Computed values

Calculations on Si on As's site in MgBeSn2As4 in I-4 with the study of a defect (r2SCAN+rVV10, against HSE06's band edges) yield a defect formation energy at mid-gap under the most favorable growth conditions of 1.62 eV and a mid-gap defect formation energy minimised over sites and allowed chemical potentials of 1.62 eV.

Calculations on orthorhombic magnesium germanium nitride with G₀W₀@r2SCAN (with r2SCAN's spin-orbit coupling added) yield a calculated G0W0+SOC direct band gap of 4.63 eV and a calculated offset of the smallest direct gap above the band gap in G0W0 with SOC of 0.00 eV.

Calculations on a neutral missing O atom (VO) in Zn₂MnTa₂O₈ in C2/c with r2SCAN+U yield a ΔM_tot per vacancy of 0.00 μB.

With HSE06, we obtain for Cu2ZnSiSe4 in Pc a calculated electronic band gap of 2.05 eV. Measurements on it find a band gap of 2.22 eV (wurtz-kesterite, direct).